DFT results

Within HSE06+D3(BJ), a Se vacancy with added Cl near the interface of amorphous HfO2 on monolayer WSe2 (1.6 Å into the monolayer WSe2 from interface 1) (remark: one site in one model; its depth differs with its charge; this method missed its lab check) is found to have a (+1/-1) charge transition level above the VBM of monolayer WSe$_{2}$ of 1.05 eV and a (-1/-2) charge transition level above the VBM of monolayer WSe$_{2}$ of 1.21 eV.
a near-interface V_W in a-Al$_{2}$O$_{3}$/1L WSe$_{2}$ (3.2 Å from interface 2 on the monolayer WSe$_{2}$ side, 6-fold Se-coordinated site) was studied in HISS (remark: one site in one model; a metastable level in HSE06; includes a wider rearrangement of the stack; the carrier is trapped on other atoms nearby; not converged with the cell's size; a broken-symmetry spin state; the same calculation in HSE06 missed its lab check), where its (-2/-3) charge transition level above the VBM of monolayer WSe$_{2}$ equals 1.05 eV.